Calculated properties

trichromium silicide (Cr₃Si) (Fm-3m, No. 225) by MACE-MPA-0 (machine-learned potential) -> formation energy from the elements -0.17 eV per atom; vs experimental value: Cr3Si (Pm-3n): formation enthalpy = -30 kcal/mol, or -0.325 eV/atom (298 K)
In₂Cu₉Ge (P4/mmm, No. 123), +2% biaxial strain in the (110) plane, other dimensions held by LDA -> density of electronic states g(E) within roughly 0.4 eV on either side of the Fermi level 0.306 states/eV per atom, E(ε) − E(0) 10.42 meV atom⁻¹, average in-plane normal stress (+ tensile, − compressive) 6.230 GPa
ZnCuCaGe₂ (I-4m2, No. 119) by optB88-vdW -> computed band-gap energy 0.00 eV
AlW₆Nb (P4/mmm, No. 123), +1.6% biaxial strain in the (001) plane by CHGNet 0.3.0 (machine-learned potential) -> E(ε) − E(0) 3.346 meV atom⁻¹, average in-plane normal stress (+ tensile, − compressive) 2.049 GPa
Pt₃LuGe (P4mm, No. 99) by HSE06 -> computed band-gap energy 0.00 eV
CSe2 (Cmce) by r2SCAN+rVV10 -> computed min. direct gap 2.252 eV
CoAu₂GeS₄ (Pmn2₁, No. 31), spins alternating (001) planes by PBEsol -> magnetic moment 0.00 Bohr magnetons per atom
Hf2Zr2Se7Te (Pm) by B3PW91 -> computed min. direct gap 0.901 eV
Ge₂MgS₂Te (P-3m1, No. 164) by r2SCAN -> formation energy from the elements -0.51 eV per atom
MgGeSi₂N₄ (I-4, No. 82) by optB86b-vdW (remark: doubtful: the gap is so narrow that the bands may be crossed or inverted) -> computed band-gap energy 0.07 eV
LaPtNiIn2 (P4/nmm) by r2SCAN (remark: doubtful: it includes the strain energy of another functional's geometry) -> formation energy from the elements -0.65 eV per atom
Cd₆S₂Se₃Te (Pm, No. 6), -0.8% uniaxial strain along [001] by r2SCAN -> me* 0.11 m₀
PbSn₃ (I-42d, No. 122) by GAM -> cell volume per atom 32.2 Å^3/atom
YPd4Cu2Cd (R-3m) by PET-OMAD-S (machine-learned potential) -> elastic stiffness coefficient c11 186.8 GPa, elastic stiffness coefficient c12 119.0 GPa, elastic stiffness coefficient c13 99.09 GPa, elastic stiffness coefficient c33 186.8 GPa, elastic stiffness coefficient c44 12.54 GPa
Au2Te2Se (C2/m) by BEEF-vdW (remark: doubtful: the cells may differ in a second way, such as a distortion that only some of them made, so their differences needn't come from the stated change) -> density of electronic states g(E) within roughly 0.2 eV on either side of the Fermi level 0.514 states/eV per atom
NiY₆Ge₂ (P-62m, No. 189), +1% biaxial strain in the (10-10) plane by HISS -> density of electronic states g(E) within roughly 0.2 eV on either side of the Fermi level 0.945 states/eV per atom
Ir₇Cu (Fm-3m, No. 225), -3% biaxial strain in the (001) plane by OFR2 (remark: doubtful: the average over energy may be far from the value at the Fermi level itself, and can even change the other way) -> density of electronic states g(E) within roughly 0.2 eV on either side of the Fermi level 1.230 states/eV per atom
Au₃Mg₅ (Cmmm, No. 65) by optPBE-vdW -> cell volume per atom 18.9 Å^3/atom
Si5H10N2Te2 (C2/c), at 6 GPa by r2SCAN+rVV10 -> lattice parameter along the a axis 10.90 Å, cell length b 9.593 Å, cell parameter along the c axis 8.635 Å, calculated density 3.200 g/cm^3, average nearest-neighbour interatomic distance 1.605 Å, average distance from the Si site to its 2 nearest neighbors 1.473 Å
MnLaSiN (P4/nmm, No. 129), -3.6% uniaxial strain along [001] by PBEsol -> E(ε) − E(0) 15.02 meV atom⁻¹, σ_uniaxial (tensile > 0) -8.762 GPa
CdCr₂C (Cm, No. 8), spins parallel by HISS (remark: doubtful: the cell isn't fully relaxed) -> magnetic moment 1.69 Bohr magnetons per atom
TiNbGe2Si2 (F222) by PET-OMat-S (machine-learned potential) (remark: without LO-TO splitting) -> highest Γ-point phonon frequency 362 cm-1
As4S2TeSeCl4 (Cm) by HSE06+D3 -> cell volume per atom 26.3 Å^3/atom
Al₆VTa (P4/mmm, No. 123) by PBEsol -> cell volume per atom 15.0 Å^3/atom